Computed values

η-Fe5Si3 by r2SCAN => net moment 0.00 μB/atom; vs measured: saturation moment per atom 0.606 μB (D8_8 (Mn5Si3 type), 0 K)
Mg5Ni2Co3O9 (Pmm2) by r2SCAN => net moment 0.00 μB/atom